DFT-LDA gives MoSeTe (space group P-6m2) (remark: without LO-TO splitting) a top optical phonon of 343 cm-1. SevenNet-0 (machine-learned potential) predicts that Sc2AlN3 (space group No. 12) (remark: without LO-TO splitting) has a top optical phonon of 765 cm-1. PET-MAD-S 1.6+D3(BJ) (machine-learned potential) gives SrPbAsBr (space group No. 25) (remark: without LO-TO splitting) a top optical phonon of 183 cm-1. PBE+D3(BJ) predicts that SnSSe (space group No. 164) ((0001)-plane biaxial strain: +1%) (remark: without LO-TO splitting) has a top optical phonon of 314 cm-1. SevenNet-l3i5 (machine-learned potential) predicts that BaSrHfPbO6 (space group No. 216) (remark: without LO-TO splitting) has a top optical phonon of 751 cm-1. DFT (PBEsol) predicts that TiNF (space group F-43m) (remark: without LO-TO splitting) has a top optical phonon of 530 cm-1. MACE-MPA-0 (machine-learned potential) predicts that CuAlTi2O6 (space group No. 146) (remark: without LO-TO splitting) has a top optical phonon of 674 cm-1. PET-OMat-S (machine-learned potential) predicts that Ta2Ru3Al3 (space group No. 47) (remark: without LO-TO splitting) has a top optical phonon of 387 cm-1. SevenNet-0 (machine-learned potential) predicts that TiTaNbCo9 (space group No. 38) (remark: without LO-TO splitting) has a top optical phonon of 242 cm-1. PBE+D3(BJ) predicts that In3GaSe4 (space group No. 156) (remark: without LO-TO splitting) has a top optical phonon of 262 cm-1. SevenNet-0 (machine-learned potential) predicts that Sn5ZnO6 (space group No. 164) (remark: without LO-TO splitting) has a top optical phonon of 390 cm-1. PET-MAD-S 1.6 (machine-learned potential) gives cubic CsO4Cl ((001)-plane biaxial strain: +2.4%) (remark: without LO-TO splitting) a top optical phonon of 1078 cm-1.